Calculated properties

At the HSE06 on r²SCAN geometries level, a Ga atom (bonded to 4 O at 1.83 to 1.90 Å) in a-Ga-Zn-O (cation ratio Ga:Zn = 1:5) (quenched, defect-free, sample ID 1) (remark: such values missed their lab check; a learned potential made the glass) shows a quadrupole coupling C_Q of ⁷¹Ga of 22.7 MHz.
According to optB88-vdW//rev-vdW-DF2, scission of surface-bound Mo(CO)2(NO) into surface-bound Mo(CO)2 and NO on Mo(111) (remark: the same calculation in rev-vdW-DF2 missed its lab check) has an activation barrier from the adsorbed reactant of 0.33 eV.
At the LAK on r²SCAN geometries level, an H atom (neighbours Ga at 1.58 Å (which has 3 O); nearest O at 2.54 and 2.59 Å) at an O vacancy holding two H (charge +1; as one H on metal and a hydroxyl; the missing O was bonded to 3 Ga; nearest metals Ga at 2.0 Å, Ga at 2.2 Å, Ga at 2.6 Å, Ga at 2.7 Å and Ga at 2.9 Å) in non-crystalline Ga2O3 (remark: not checked against measurements; a learned potential made the glass; this form is never the stable one in HSE06) shows an isotropic ¹H hyperfine coupling of 20.9 MHz, a principal ¹H hyperfine value (smallest in size) of 18.9 MHz, a principal ¹H hyperfine value (middle in size) of 19.0 MHz and a principal ¹H hyperfine value (largest in size) of 24.7 MHz.
According to DFT (PBEsol), the band of the symmetric Si-O stretch of O bonded to two Si (mixed with the skeletal bend at Si bonded to C and three O; motion of the slab's own bonds; one mode per cell) at the reacting site after the step O-H* + Si(nPr)(OMe)3 → O-Si(nPr)(OMe)2* + MeOH on Q³ α-cristobalite SiO2(101) surface (4.9 SiOH nm⁻²) (supercell cross-section 1.6 nm²) (remark: such values missed their lab check in r2SCAN+rVV10; the product may have lower forms; less sure, as it couples to atoms that were held) has a harmonic wavenumber of 737 cm-1.
According to ωB97X-D3(BJ), gaseous Al(nBu)Cl2⁻ (doublet, anion of: butyldichloroaluminium) has a Al-C distance (center to ligand) of 2.001 Å, a Al-Cl distance (center to ligand) of 2.220 Å, a smallest C-Al-Cl angle of 108 degrees, a largest C-Al-Cl angle of 110 degrees and a Cl-Al-Cl angle of 106 degrees.
At the DFT (PBEsol) level, antipolar orthorhombic (Pbca) Hf0.5Zr0.5O2 with Y on 6.25% of the cation sites and compensating vacancies on 1.56% of the O sites (clamped to the polar phase's (001) plane at +3% biaxial strain, in its own lowest orientation, one quasi-random Hf15Zr15Y2O63 cell) (remark: not checked against measurements) shows an energy relative to the polar Pca21 film of -24.5 meV per formula unit.
According to HSE06 on r²SCAN geometries, an H atom (neighbours In at 1.73 Å (which has 3 O), In at 2.08 Å (5 O); nearest O at 2.40 and 2.80 Å) at an O vacancy holding one H (charge -1; as H on metal; the missing O was bonded to 3 In and 1 Zn; nearest metals Zn at 1.5 Å, Zn at 1.7 Å, Zn at 1.8 Å, Zn at 2.4 Å and Zn at 3.2 Å) in non-crystalline InGaZnO4 (remark: such values missed their lab check, which had only other elements; a learned potential made the glass; metals trap two of the electrons, and in HSE06 such forms are almost never as stable as charge +1; includes a lasting rearrangement of the glass) has a quadrupole coupling C_Q of ²H of 0.076 MHz and a field-gradient asymmetry η of 0.08.
At the HSE06 hybrid DFT level, a substitutional silicon impurity at the hafnium site (Si(Hf)) in ferroelectric orthorhombic hafnium(IV) oxide (charge -1, spin 1/2, about C1 symmetry, nucleus: Hf with 7 O at 2.10 to 2.25 Å, 3.28 Å from the atom with the most spin) (remark: the electron may be partly the host's own) shows a net spin on the atom (in its Voronoi cell) of 0.007 electrons and a net d spin on the atom (in its PAW sphere) of 0.007 electrons.
According to r²SCAN-D4//ωB97X-D3(BJ), the electron-impact fragmentation of CoH(CO) gas into the anion CoH⁻ and the cation CO⁺ (remark: not checked against measurements; the double hybrid and the other functionals disagree; a ground state's spin is unsure) has a thermochemical threshold energy at 0 K of 15.03 eV.
According to HSE06-D3//r²SCAN+rVV10, Si0.5Ge0.5(100)-(2×1) with H-capped dimers (one H per dimer atom) and adsorbed PH3 (not dissociated, surface concentration 0.82E14 cm-2) (remark: not checked against measurements; one random arrangement of the alloy) has an adsorption energy (negative if bound) of -0.34 eV.
At the RPBE level, gallium monoarsenide in F-43m, #216 (stretched along [100], otherwise unconstrained) (remark: the same calculation in r2SCAN missed its lab check) shows an ideal tensile strength (first peak of the true stress) of 15.7 GPa.
At the HSE06 hybrid DFT level, a substitutional lithium impurity at the gallium site (Li(Ga)) in gallium mononitride (charge 0, spin 1, about Cs symmetry, nucleus: Ga with 4 N at 1.92 to 1.96 Å, 1.96 Å from the atom with the most spin, mean of 3 alike) shows a quadrupole coupling eQVzz/h of ⁶⁹Ga of 15.8 MHz, a field-gradient asymmetry η of 0.38, a net spin on the atom (in its Voronoi cell) of -0.006 electrons, a net s spin on the atom (in its PAW sphere) of -0.005 electrons, a net p spin on the atom (in its PAW sphere) of -0.011 electrons and a net d spin on the atom (in its PAW sphere) of 0.009 electrons.
According to LAK on r²SCAN geometries, a Zn atom (neighbours O at 1.91, 1.98, 1.99 and 2.05 Å; H at 2.24 Å; nearest metal Zn at 2.70 Å; 2.24 Å from the defect) at interstitial H (charge 0; as H on metal; nearest metals Zn at 1.7 Å, Zn at 2.0 Å, Zn at 2.2 Å, Zn at 2.7 Å and Zn at 2.8 Å) in a-In-Zn-O (cation ratio In:Zn = 1:3) (remark: a learned potential made the glass; the structure isn't a minimum in HSE06; the isotropic part lacks core polarization; this form is never the stable one in HSE06) has an isotropic ⁶⁷Zn hyperfine coupling of -16.0 MHz, a principal ⁶⁷Zn hyperfine value (smallest in size) of -14.5 MHz, a principal ⁶⁷Zn hyperfine value (middle in size) of -16.3 MHz and a principal ⁶⁷Zn hyperfine value (largest in size) of -17.2 MHz.
At the HSE06-D3(BJ)//r²SCAN+rVV10 level, the reaction Sn (adatom) + Si (top layer) → Sn (top layer) + Si (adatom) (an adatom's exchange into the top layer) on bare Si(001)-(2×1) surface, biaxial strain −1.5% (periodic surface cell, 2.29 nm²) (remark: not checked against measurements; a bare dimer is flat rather than buckled in some state) shows a reaction energy of 0.27 eV.
According to DFT (PBEsol), In-doped wurtzite Al0.75Sc0.25N with In on 2.08% of cation sites (no applied stress, one SQS realization with cell contents Al35Sc12InN48, uniformly poled (one domain)) (remark: not checked against measurements) has a piezoelectric constant e33 of 2.27 C/m², a piezoelectric constant e31 of -0.73 C/m², a piezoelectric constant e15 of -0.29 C/m² and a piezoelectric constant e31,f of a clamped film of -1.98 C/m².
According to RPBE, Si substituting for Al at the Σ3 (112)[1-10] symmetric tilt grain boundary in CsCl-type IrAl (one solute atom per 0.88 nm²) (remark: not checked against measurements) has a Rice-Wang change in the work of separation per solute atom (negative if embrittling) (solute at its most stable site on either fracture surface) of -0.86 eV.
According to r²SCAN+rVV10, a neutral In atom on Si's site in clean Si(111)-(2×2) with adatoms (periodic surface cell, 1.54 nm²) (remark: the reference has a trapped carrier, so it depends on that one's depth) has a mean length of the In atom's bonds to the host (in an adatom's place) of 2.77 Å, a mean length of the In atom's bonds to the host (in the top atomic layer (a site that bears an adatom)) of 2.64 Å, a mean length of the In atom's bonds to the host (in the top atomic layer (a threefold site)) of 2.48 Å, a mean length of the In atom's bonds to the host (in the second atomic layer) of 2.56 Å, a mean length of the In atom's bonds to the host (in the third atomic layer) of 2.56 Å and a mean length of the In atom's bonds to the host (in the sixth atomic layer) of 2.52 Å.
At the a collision-limit estimate on ωB97M(2)//PBE0-D3(BJ) level, the gas-phase reaction Ir(iPr-amd)(CO)2 → Ir(iPr-amd)(CO) + CO (iPr-amd: N,N'-diisopropylacetamidinato) (remark: not checked against measurements) shows a log10 of an upper bound on the high-pressure rate constant in s⁻¹ (200 °C) of -13.1, a log10 of an upper bound on the high-pressure rate constant in s⁻¹ (300 °C) of -7.7 and a log10 of an upper bound on the high-pressure rate constant in s⁻¹ (400 °C) of -3.9.
According to r²SCAN+rVV10, a supported Rh_6 cluster on a graphene sheet (unreacted on the surface) (remark: this method missed its lab check) has an energy of the heaped or upright form less the flat-lying form of -1.68 eV.
At the RPBE level, the (122) twin boundary in C54 TiSi2 (with a the shortest axis and c the longest) (remark: not checked against measurements) shows a work of separation of 2.25 J/m².
At the PBE0-D3(BJ)//ωB97X-D3(BJ) level, the vapor-phase ligand metathesis of MoF6 with BCl3 giving MoClF5 and BCl2F (remark: not checked against measurements) shows a transition-state enthalpy at 298 K (relative to the separated reactants, singlet path, step 1 of 2) of 68.6 kJ/mol.
At the rev-vdW-DF2 level, CrB-type tantalum monoboride (remark: not checked against measurements) shows a harmonic free energy of formation at 200 °C of -0.804 eV/atom, a harmonic free energy of formation at 300 °C of -0.800 eV/atom and a harmonic free energy of formation at 400 °C of -0.796 eV/atom.
At the DD-PBE0 on r²SCAN+rVV10 geometries level, rutile-structured TiO2 with Sb-for-Ti and N-for-O substitutions (1 and 1, respectively, per 8-f.u. supercell) (energetically preferred among the configurations studied, mechanically free, space group No. 44 (Imm2)) (remark: not checked against measurements) shows a calculated band gap of 2.8 eV.
According to rev-vdW-DF2 on r²SCAN+rVV10 geometries, one H2 molecule in glassy Al2O3 (at the bottleneck of one cell, in a ring of 6 Al and 6 O atoms, centered 1.62 Å from the nearest atom of the unperturbed glass, shortest contact H–Al 1.91 Å) (remark: not checked against measurements; a learned potential made the glass) has a barrier to permeation (highest point of the easiest path through the glass, relative to the free gas) of 2.65 eV and a barrier to diffusion (highest point of the easiest path through the glass, relative to the lowest site) of 2.59 eV.